Q: What does SevenNet-0 (machine-learned potential) give for the (100) facet of orthorhombic HfMoGe (Pnma) (10.4 Å film)?
A: The surface energy is 2.3 J/m2.

Q: What does r2SCAN give for the (110) surface of Li2Ta3N5 (C2/m) (7.7 Å film)?
A: The surface energy is 1.4 J/m2.

Task: estimate the LDA result for the (110) facet of tetragonal HfTiAuCu (P4mm) (11.6 Å film) (remark: doubtful: it includes the strain energy of another functional's geometry).
Answer: surface energy 2.2 J/m2

Q: What does MEAM (force field) give for the (10-11) facet of rhombohedral Pt3Cu2 (R-3m) (9.4 Å film)?
A: The surface energy is 1.8 J/m2.

Q: What does PBEsol give for the (100) facet of tetragonal Pt2NiZn (I4/mmm) (7.8 Å film)?
A: The surface energy is 2.1 J/m2.

Task: estimate the PBEsol result for the (11-20) facet of rhombohedral RbLi2InCl6 (R-3) (6.4 Å film).
Answer: surface energy 0.2 J/m2

Task: estimate the LDA result for the (010) facet of monoclinic Y2NiGe (P2_1/m) (8.2 Å film) (remark: doubtful: it includes the strain energy of another functional's geometry).
Answer: surface energy 1.5 J/m2

Q: What does PET-OMat-S (machine-learned potential) give for the (11-20) facet of rhombohedral CoPt (R3m) (5.3 Å film)?
A: The surface energy is 2.1 J/m2.

Q: What does HSE06 give for the (10-10) facet of hexagonal ZrNiGa (P-62m) (17.7 Å film) (remark: doubtful: it includes the strain energy of another functional's geometry)?
A: The surface energy is 2.3 J/m2.

Task: estimate the PET-OMat-S (machine-learned potential) result for the (11-20) facet of hexagonal RuCoNi2 (P-6m2) (5.1 Å film).
Answer: surface energy 2.4 J/m2

Task: estimate the SevenNet-0 (machine-learned potential) result for the (010) facet of orthorhombic Ti3Ru (Cmcm) (8.8 Å film).
Answer: surface energy 1.7 J/m2

Q: What does PBEsol give for the (110) surface of LaYNiCu (F-43m) (9.8 Å film)?
A: The surface energy is 0.9 J/m2.

Q: What does MACE-MPA-0 (machine-learned potential) give for the (100) facet of tetragonal Pd7In (I4/mmm) (7.8 Å film)?
A: The surface energy is 1.5 J/m2.

Task: estimate the rVV10 result for the (100) facet of tetragonal TaPd (P4/nmm) (9.8 Å film) (remark: doubtful: it includes the strain energy of another functional's geometry).
Answer: surface energy 2.7 J/m2

Q: What does HSE06 give for the (110) facet of monoclinic K2Se5 (C2/m) (12.3 Å film)?
A: The surface energy is 0.1 J/m2.

Q: What does r2SCAN+SOC give for the (100) facet of orthorhombic HfTi2N (Cmmm) (9.1 Å film)?
A: The surface energy is 2.1 J/m2.